Calculated properties

[PET-OMAD-S (machine-learned potential)] zinc-blende SnSi: mixing energy relative to Si and Sn in the Fd-3m structure = 139.0 meV per atom
[BLYP] Sn5Si3 (tin silicide) (P-43m, #215): mixing energy relative to Si and Sn in the Fd-3m structure = 161.7 meV per atom